## clean TiN(100), reaction Ru(chd)(CO)3 → Ru(chd)(CO)2* + CO* (Ru(chd)(CO)3 = tricarbonyl(1,3-cyclohexadiene)ruthenium) at a full inhibitor layer of acetic acid (bound by AcOH → C2H3O2* + ½ H2; 5.6 per nm²), less one molecule per cell,, cell footprint 1.78 nm², gas pressure set to 10 Pa
transition-state theory on rev-vdW-DF2//r2SCAN+rVV10 results
remark: not checked against measurements; from a constrained structure, not a true saddle; its electronic state is in doubt; with estimated vibrations
log10 of the reverse rate constant in s⁻¹ (250 °C): 6.9

## pristine W(110), reaction MoCl5 → MoCl4* + Cl* at a full inhibitor layer of C6H6 (bound by C6H6 → C6H5* + ½ H2; 2.7 per nm²), cell footprint 1.48 nm², gas pressure set to 10 Pa
transition-state theory on rev-vdW-DF2//r2SCAN+rVV10 results
remark: not checked against measurements; each molecule is taken to wait as the bound ion; from a constrained structure, not a true saddle; the inhibitors move aside, over an unknown barrier; the rate leaves out the wait in a deeper state, so may be far too fast; the top may be a constrained point on the way into the layer; with estimated vibrations
log10 of the reverse rate constant in s⁻¹ (400 °C): 0.2

## pristine Ru(0001), reaction Hf(NO3)4 → HfN4O12* (with its ring open) at a full inhibitor layer of acetylacetone (enol) (bound by Hacac → C5H7O2* + ½ H2; 2.5 per nm²), cell footprint 1.57 nm², gas pressure set to 10 Pa
transition-state theory on rev-vdW-DF2//r2SCAN+rVV10 results
remark: not checked against measurements; from a constrained structure, not a true saddle; the inhibitors move aside, over an unknown barrier; the rate leaves out the wait in a deeper state, so may be far too fast; the top may be a constrained point on the way into the layer; with estimated vibrations
log10 of the reverse rate constant in s⁻¹ (250 °C): -19.3
log10 of the reaction probability per collision (250 °C): -6.5